First-principles data

WO3 (space group Pbcm) (+1.5% uniaxial strain along [100], other dimensions held) was studied in PET-OMat-S (machine-learned potential) (remark: doubtful), where its strain energy per atom equals 2.787 meV atom⁻¹ and its uniaxial stress (tension positive) equals 3.564 GPa.
Within PET-MAD-S 1.6 (machine-learned potential), In5AlP4As2 (space group P3m1) (+2.4% biaxial strain in the (0001) plane) is found to have a strain energy per atom of 12.30 meV atom⁻¹ and an average in-plane stress (tensile positive) of 3.092 GPa.